DFT results

PBEsol on HSE06 geometries run on monoclinic ZrO2, Ge-Ge pair (Ge_Zr–Ge_Zr), charge -1, spin 1/2, about C1 symmetry, nucleus: O with 1 Ge at 1.87 Å and 2 Zr at 2.09 to 2.11 Å, 1.87 Å from the atom with the most spin (remark: this charge is never the stable one) finished: isotropic ¹⁷O hyperfine coupling a = -16.6 MHz, axial ¹⁷O hyperfine coupling b (A∥ = a + 2b) = -9.39 MHz, quadrupole coupling eQVzz/h of ¹⁷O = -2.86 MHz, net spin on the atom (in its Voronoi cell) = 0.059 electrons
rev-vdW-DF2//r2SCAN+rVV10 run on Al-adatom-stabilized clean AlN(0001)-(2×2) surface, reaction N2H4(g) → NH2* + NH2* (dissociative adsorption; NH2 goes to the Al adatom and NH2 to the Al rest atom) at an adatom and the nearest rest atom (bare Al and bare Al), 1.00 nm² supercell (remark: r2SCAN+rVV10 missed its lab check on barriers) finished: transition-state energy (relative to the separated reactants) = -1.27 eV, reverse barrier = 3.43 eV